First-principles data

Co12Rh3Pt [Im-3m] by r²SCAN => bulk modulus 209 GPa
pyrite iron disulphide [Pa-3, no. 205] by r²SCAN => bulk modulus 155 GPa [experiment: bulk modulus 147.4 GPa (pyrite, adiabatic)]